Calculated properties

1. SiC (P63mc), single Shockley stacking fault (4,2) on (0001), 6H polytype, Zhdanov numbers counted towards the Si face, under 2% compressive biaxial strain in the plane: HSE06 on r2SCAN geometries step in an electron's potential energy across the fault (going towards the cation face) 0.000 eV
2. ZnS (F-43m), intrinsic stacking fault (ISF) on (111), under 2% tensile biaxial strain in the plane: PBEsol on r2SCAN geometries step in an electron's potential energy across the fault (going towards the cation face) 0.042 eV
3. CdTe (F-43m), coherent twin boundary with (111) as the twin plane, a rotation twin, under 3% tensile strain along the plane's normal, counting the work against that constant stress: PBEsol on r2SCAN geometries step in an electron's potential energy across the fault (going towards the cation face) 0.003 eV
4. GaSb (F-43m), intrinsic stacking fault (ISF) on (111), under 2% tensile biaxial strain in the plane: PBEsol on r2SCAN geometries step in an electron's potential energy across the fault (going towards the cation face) -0.008 eV
5. AlN (P6₃mc), (0001) intrinsic stacking fault with ...ABABCBCB... stacking, under 3% compressive strain along the plane's normal, counting the work against that constant stress: PBEsol on r2SCAN geometries step in an electron's potential energy across the fault (going towards the cation face) -0.387 eV
6. GaP (F-43m), intrinsic stacking fault on (111), under 3% compressive strain along the plane's normal, counting the work against that constant stress: HSE06 on r2SCAN geometries step in an electron's potential energy across the fault (going towards the cation face) -0.003 eV
7. GaN (F-43m), extrinsic stacking fault on (111): LDA on r2SCAN geometries step in an electron's potential energy across the fault (going towards the cation face) 0.160 eV
8. CdS (P6₃mc), (0001) I2 intrinsic stacking fault, under 2% tensile biaxial strain in the plane: HSE06 on r2SCAN geometries step in an electron's potential energy across the fault (going towards the cation face) -0.133 eV
9. ZnO (P6₃mc), (0001) intrinsic stacking fault with ...ABABCBCB... stacking, under 2% tensile biaxial strain in the plane: LDA on r2SCAN geometries step in an electron's potential energy across the fault (going towards the cation face) -0.121 eV
10. InP (F-43m), (111) lamella of four hexagonal-stacked layers, both faces together: HSE06 on r2SCAN geometries step in an electron's potential energy across the fault (going towards the cation face) 0.076 eV
11. CdSe (F-43m), intrinsic stacking fault on (111): LDA on r2SCAN geometries step in an electron's potential energy across the fault (going towards the cation face) 0.039 eV
12. GaAs (F-43m), intrinsic stacking fault (ISF) on (111): HSE06 on r2SCAN geometries step in an electron's potential energy across the fault (going towards the cation face) 0.004 eV